Simulation summary

According to BEEF-vdW, tetragonal Li1 Ni1 Sc2 (P4/mmm) has a density of states within about 0.2 eV of the Fermi level of 0.852 states/eV per atom and a mean Fermi velocity of 3.136 10⁵ m/s.
At the PBEsol level, tetragonal Ag1 Cd5 (P4/mmm) (remark: doubtful) shows a density of states within about 0.2 eV of the Fermi level of 0.385 states/eV per atom.
According to SCAN+rVV10, hexagonal In1 P1 (P6₃/mmc) has a density of states within about 0.2 eV of the Fermi level of 0.314 states/eV per atom and a mean Fermi velocity of 6.482 10⁵ m/s.
At the HSE06 level, orthorhombic Al2 Co3 Cu2 Pt1 (Pmmm) (same cell size and shape as Ir₂Co₃PtAl₂) shows a density of states within about 0.2 eV of the Fermi level of 0.366 states/eV per atom, a spin polarisation near the Fermi level of -26.14 % and a largest spin moment on one atom of 2.015 μB.
According to PBEsol, cubic Cr1 In1 (Fd3̄m) has a density of states within about 0.2 eV of the Fermi level of 0.626 states/eV per atom, a mean Fermi velocity of 3.509 10⁵ m/s and a largest spin moment on one atom of 3.266 μB.
According to LDA (VWN), rhombohedral In2 Lu1 Mg1 Pd4 (R3̄m) (+0.75% uniaxial deformation along [0001]) has a density of states within about 0.2 eV of the Fermi level of 0.380 states/eV per atom.
At the r2SCAN level, Mo4W5 (P-3m1) (on the lattice of Ta4W5) shows a density of states within about 0.2 eV of the Fermi level of 0.498 states/eV per atom, a shear modulus (Hill average) of 118.6 GPa, a Young's modulus (Hill average) of 304.6 GPa, an elastic constant C11 of 387.0 GPa, an elastic constant C12 of 152.1 GPa and an elastic constant C13 of 165.9 GPa.
According to WC, tetragonal Au1 In1 Pd1 (I4mm) has a density of states within about 0.2 eV of the Fermi level of 0.368 states/eV per atom and a mean Fermi velocity of 10.18 10⁵ m/s.
According to AM05, monoclinic Al3 In1 N3 P1 (Cm) has a density of states within about 0.2 eV of the Fermi level of 0.105 states/eV per atom.
At the MS-B86bl level, monoclinic Li1 O6 Ti3 (Cm) shows a density of states within about 0.2 eV of the Fermi level of 0.300 states/eV per atom, a spin polarisation near the Fermi level of 96.98 % and a largest spin moment on one atom of 0.403 μB.
At the r2SCAN+SOC level, hexagonal B1 Pd2 (P6₃/mmc) shows a density of states within about 0.2 eV of the Fermi level of 0.488 states/eV per atom.
At the HSE06 level, LaCoSiP (P4/nmm) (on the lattice of LaIrSiP) shows a density of states within about 0.2 eV of the Fermi level of 0.295 states/eV per atom, a spin polarisation near the Fermi level of 24.17 %, a shear modulus (Hill average) of 35.93 GPa, a Young's modulus (Hill average) of 84.00 GPa, an elastic constant C11 of 182.5 GPa and an elastic constant C12 of 35.15 GPa.
At the WC level, orthorhombic Co1 Fe1 Pd2 (Pmmm) shows a density of states within about 0.2 eV of the Fermi level of 0.998 states/eV per atom, a mean Fermi velocity of 2.771 10⁵ m/s, a spin polarisation near the Fermi level of -72.03 % and a largest spin moment on one atom of 2.898 μB.
According to HSE06, W2Co3PtNi2 (Pmm2) has a density of states within about 0.2 eV of the Fermi level of 0.440 states/eV per atom.
According to r2SCAN, tetragonal Pt4 Ru5 (I4/mmm) (+3% uniaxial deformation along [110]) has a density of states within about 0.2 eV of the Fermi level of 0.861 states/eV per atom, an energy relative to the unstrained cell of 14.08 meV/atom and a uniaxial stress, positive in tension of 10.50 GPa.
According to vdW-DF-C09, NiAg6 (R-3m) (on the lattice of PdAg6) has a density of states within about 0.2 eV of the Fermi level of 0.395 states/eV per atom.
According to r2SCAN+rVV10, ZrNiAgSi2 (I-4m2) has a density of states within about 0.2 eV of the Fermi level of 0.305 states/eV per atom.
According to r2SCAN+SOC, monoclinic Hg2 Sn2 Sr1 (P2₁/m) has a density of states within about 0.2 eV of the Fermi level of 0.189 states/eV per atom.
At the AM05 level, hexagonal Ge1 Pd1 Ti1 (P6̄2m) (+2.4% uniaxial deformation along [0001]) shows a density of states within about 0.2 eV of the Fermi level of 0.595 states/eV per atom.
At the r2SCAN level, Co2Pt3 (C2/m) (on the lattice of Co2Ni3) shows a density of states within about 0.2 eV of the Fermi level of 0.732 states/eV per atom, a spin polarisation near the Fermi level of -26.09 % and a largest spin moment on one atom of 1.670 μB.
At the WC level, trigonal O1 Sc2 (P3̄m1) shows a density of states within about 0.2 eV of the Fermi level of 0.972 states/eV per atom and a mean Fermi velocity of 2.411 10⁵ m/s.
At the r2SCAN level, Tl2In2SbTe3 (Imm2) shows a density of states within about 0.2 eV of the Fermi level of 0.341 states/eV per atom.
At the r2SCAN+SOC level, hexagonal Cu1 Pt5 (P6̄2m) shows a density of states within about 0.2 eV of the Fermi level of 1.473 states/eV per atom.
According to SOGGA, CaAuAg3 (I4mm) has a density of states within about 0.2 eV of the Fermi level of 0.387 states/eV per atom.
According to HSE06, tetragonal Ag1 Pt5 (P4/mmm) (+1.6% biaxial strain in (100), no Poisson relaxation) has a density of states within about 0.2 eV of the Fermi level of 0.920 states/eV per atom, an energy relative to the unstrained cell of 11.57 meV/atom and a mean in-plane stress, positive in tension of 7.015 GPa.
At the PBEsol level, Ti6MoSb2 (P-62m) shows a density of states within about 0.2 eV of the Fermi level of 0.966 states/eV per atom.
At the HSE06 level, hexagonal C2 Mo1 Ta1 (P6̄m2) ([0001]–[112̄0] shear strain: +2.25%) shows a density of states within about 0.2 eV of the Fermi level of 0.368 states/eV per atom and a mean Fermi velocity of 5.027 10⁵ m/s.
According to PBEsol, Pd5AuBi4 (Immm) (+2.25% shear strain between [010] and [001]) has a density of states within about 0.2 eV of the Fermi level of 0.454 states/eV per atom, an energy relative to the unstrained cell of 0.582 meV/atom and a shear stress of 0.383 GPa.
According to LDA, trigonal Ag2 Pd1 Sn1 (P3m1) has a density of states within about 0.2 eV of the Fermi level of 0.316 states/eV per atom.
According to PBEsol+SOC, tetragonal Co2 Lu3 Zn1 (P4/mmm) has a density of states within about 0.2 eV of the Fermi level of 0.576 states/eV per atom, a largest spin moment on one atom of 0.448 μB and a largest orbital moment on one atom, in size of 0.041 μB.
At the v2-sregTM level, Mn2Ga3 (P-3m1) (-2.4% biaxial strain in the (0001) plane) shows a density of states within about 0.2 eV of the Fermi level of 0.666 states/eV per atom, a spin polarisation near the Fermi level of 24.86 % and a largest spin moment on one atom of 1.836 μB.
According to SCAN, MoCu (Pmma) has a density of states within about 0.2 eV of the Fermi level of 0.665 states/eV per atom and a mean Fermi velocity of 3.992 10⁵ m/s.